## zincblende ZnS, hydrogen at an interstitial site (H<sub>i</sub>), global-minimum configuration found for each charge state
DFT-HSE06 results
remark: not checked against measurements
variation in defect formation energy with Fermi level at the top of the valence band, charge state -1, isotropic volume change of -1.5%: 25 meV
variation in defect formation energy with Fermi level at the top of the valence band, charge state -1, isotropic volume change of +1.5%: -28 meV
change in defect formation energy at -2% biaxial strain in the (001) plane, most favorable orientation, charge state -1, Fermi level at the VBM: -30 meV
change in defect formation energy at +2% biaxial strain in the (001) plane, most favorable orientation, charge state -1, Fermi level at the VBM: -122 meV
change in defect formation energy at -1% strain under uniaxial stress along [110] for charge state -1, most favorable orientation, Fermi level at the VBM: -49 meV
change in defect formation energy at +1% strain under uniaxial stress along [110] for charge state -1, most favorable orientation, Fermi level at the VBM: -43 meV

## Mo(NH<sub>2</sub>)F<sub>6</sub>* → Mo(NH)F<sub>6</sub>* + H* on the Mo/N-terminated β-Mo<sub>2</sub>N(001) surface
rev-vdW-DF2 results
N-H bond length in the transition state (breaking bond): 1.50 angstrom
absolute value of the transition-state imaginary frequency, frozen slab: 1301 1/cm
q<sub>Bader</sub>(ads) at the TS: -1.85 e
zero-point energy correction to the forward activation energy: -0.21 eV

## ScNi4As2 in P42/mnm, r2SCAN structure
LAK results
ballistic conductance per unit area across the (001) plane: 0.592 ×10¹⁵ S/m²
ballistic conductance per unit area across the (100) plane: 0.341 ×10¹⁵ S/m²
ballistic conductance per unit area across the (110) plane: 0.359 ×10¹⁵ S/m²
ballistic conductance per unit area across the (101) plane: 0.549 ×10¹⁵ S/m²
ballistic conductance per unit area across the (111) plane: 0.521 ×10¹⁵ S/m²

## initially bare NiAl(110), after adsorbing 17.3 Br per nm², removal of one surface atom as NiBr2(g), 0.92 nm² cell
r2SCAN+rVV10 results
remark: not checked against measurements; a rebuilt layer, which a real surface needn't reach; an upper bound
lowest removal energy found among the sites, with any ligands supplied by the surface: 2.72 eV

## amorphous In-Ga-Zn oxide (In:Ga:Zn = 1:1:4), Zn atom (bonded to 4 O; 3.98 Å from the defect) at interstitial H (charge -1; as H on metal; nearest metals Zn at 1.7 Å, Zn at 1.8 Å, Zn at 2.4 Å, Zn at 2.6 Å and Zn at 2.6 Å)
HSE06 on r2SCAN geometries results
remark: such values missed their lab check; a learned potential made the glass; usually not the lowest form at this charge
electric quadrupole interaction constant C_Q(⁶⁷Zn): -20.0 MHz

## Mn atom dissolved interstitially in amorphous SiO<sub>2</sub>, averaged over the lowest-energy site in each cell
PBEsol on r2SCAN geometries results
remark: not checked against measurements; a learned potential made the glass
ε(+2/0) − E<sub>v</sub>: 2.88 eV

## zincblende GeSi in F-43m, #216, niobium at the germanium position (NbGe), ordered model, q = +1, Nb relaxed off-site, without phonon–carrier scattering, n<sub>def</sub> = 1×10²⁰ cm⁻³
HSE06 (partly with r2SCAN force constants) + T-matrix and Boltzmann transport results
remark: the same calculation in r2SCAN missed its lab check on dopants that give free carriers; from a small supercell, whose images affect the defect strongly; the real, disordered material conducts heat much less well
average inverse relaxation time for phonon-defect scattering at 0.5 THz: 0.033 ns⁻¹
average inverse relaxation time for phonon-defect scattering at 1 THz: 0.58 ns⁻¹
average inverse relaxation time for phonon-defect scattering at 1.5 THz: 3.8 ns⁻¹
average inverse relaxation time for phonon-defect scattering at 2 THz: 21 ns⁻¹
average inverse relaxation time for phonon-defect scattering at 3 THz: 91 ns⁻¹
average inverse relaxation time for phonon-defect scattering at 4 THz: 74 ns⁻¹

## freestanding HfO<sub>2</sub> membrane with (010) faces and 6 cation layers, derived from the monoclinic P21/c polymorph, surface excess of 2 O per 26 Å² on each side, as peroxo species
one-shot HSE06 on r2SCAN+rVV10 orbitals and geometries results
remark: this method missed its lab check; the k-mesh can miss a band edge
ionisation potential from the bulk valence band maximum averaged over the two faces: 8.89 eV

## clean Si(001)-(2×1) surface with a nearby P atom in the nearest equivalent top site without a bond to the reaction site, reaction AsH3(g) → AsH2* + H* (dissociative adsorption) at the two atoms of one dimer (bare Si and bare Si), surface supercell of 2.36 nm²
transition-state theory on r2SCAN+rVV10 results
remark: this method missed its lab check on barriers; the adsorbed state is at another site
log10(k/s⁻¹) from the adsorbed state at 400 °C: 8.2
log10(k/s⁻¹) from the adsorbed state at 600 °C: 9.2
log10(k/s⁻¹) from the adsorbed state at 800 °C: 9.9
log10(k/s⁻¹) from the adsorbed state at 1000 °C: 10.3

## low-density amorphous InGaZnO<sub>4</sub> (5.53 g/cm³), O atom (bonded to 1 Ga and 2 Zn; 1.70 Å from the defect) at an O vacancy holding two H (charge +2; as one H on metal and a hydroxyl; the missing O was bonded to 1 Ga and 2 Zn; nearest metals Ga at 2.1 Å, Zn at 2.2 Å, Zn at 2.5 Å, Zn at 3.3 Å and Ga at 3.9 Å)
HSE06 on r2SCAN geometries results
remark: such values missed their lab check; a learned potential made the glass
¹⁷O QCC (C_Q): 3.85 MHz

## amorphous Ta2O5 with 4.7 OH per nm², reaction O-H* + HfCl4 → O-HfCl3* + HCl at a full inhibitor layer of (dimethylamino)trimethylsilane (bound by SiMe3(NMe2) + H* → SiC3H9* + C2H7N; 3.9 per nm²), 1.27 nm² cell
r2SCAN+rVV10 results
remark: not checked against measurements; one patch of a glass that a learned potential made; the slab has a lower form
reaction energy including product desorption, relative to the separated reactants: 1.39 eV

## dissociative electron attachment to gas-phase RuH<sub>2</sub>(CO)<sub>4</sub> yielding RuH(CO)<sub>4</sub>⁻ + H
ωB97M-V//ωB97X-D3(BJ) results
remark: not checked against measurements; far from the other functionals
thermochemical threshold at 0 K: 0.72 eV